| crystal | case | theory | remark | result |
|---|---|---|---|---|
| the reaction CH3* + O* → CH2* + OH* on Rh(100) | - | harmonic transition-state theory on rev-vdW-DF2 | this method missed its lab check on barriers | 200 °C forward rate constant per site at unit coverages, log10(k/s⁻¹) 3.2; 300 °C forward rate constant per site at unit coverages, log10(k/s⁻¹) 4.8; 400 °C forward rate constant per site at unit coverages, log10(k/s⁻¹) 5.8; log₁₀(k_−1/s⁻¹), reverse step, per site with θ = 1 for each reacting adsorbate, T = 300 °C 2.8 |
| fragmentation of surface-bound Co(CH<sub>2</sub>CHCH<sub>2</sub>)(CO)<sub>3</sub> into Co(CH<sub>2</sub>CHCH<sub>2</sub>)(CO)<sub>2</sub> and CO adsorbates on Si-terminated CoSi<sub>2</sub>(111) after preadsorption of 6.1 × 10¹⁴ I atoms/cm² | 1.49 nm² cell | harmonic transition-state theory on optB88-vdW//rev-vdW-DF2 | the same calculation in rev-vdW-DF2 missed its lab check on clean surfaces' barriers; the barrier may be far too high, as the path may not begin at the reactant's lowest pose; the layer rearranges into a higher form than its reference, and a lower one may exist; the search may have missed a lower arrangement of the layer; no saddle was found on the path; may be too fast, as any rise to the separated fragments isn't counted | log10 k<sub>fwd</sub> (s⁻¹) at 200 °C 0.2; log10 k<sub>fwd</sub> (s⁻¹) at 300 °C 2.4; log10 k<sub>fwd</sub> (s⁻¹) at 400 °C 4.0; log10 of the reactive uptake coefficient at 300 °C, excluding site blocking by the layer -10.0 |
| the reaction CO2* → CO* + O* on Ru(10-15) precovered with 8.9 CO per nm² | 1.35 nm² cell | harmonic transition-state theory on RPBE//rev-vdW-DF2 | the layer rearranges into a higher form than its reference, and a lower one may exist; the search may have missed a lower arrangement of the layer; the reactant is unbound in this method, so this means little | log10 k<sub>fwd</sub> (s⁻¹) at 200 °C 6.1; log10 k<sub>fwd</sub> (s⁻¹) at 300 °C 7.3; log10 k<sub>fwd</sub> (s⁻¹) at 400 °C 8.2 |
| reaction MoO(acac)2* → MoO(acac)* + acac* on Mo(111) | acac: acetylacetonate | harmonic transition-state theory on rev-vdW-DF2 | this method missed its lab check on barriers; the saddle has no imaginary mode on a rigid slab; the barrier may be far too high, as the path may not begin at the reactant's lowest pose; DFT didn't follow the whole path | log10 k<sub>fwd</sub> (s⁻¹) at 200 °C 10.0; log10 k<sub>fwd</sub> (s⁻¹) at 300 °C 10.4; log10 k<sub>fwd</sub> (s⁻¹) at 400 °C 10.7; log₁₀(k_−1/s⁻¹), reverse step, per site with θ = 1 for each reacting adsorbate, T = 300 °C 6.2 |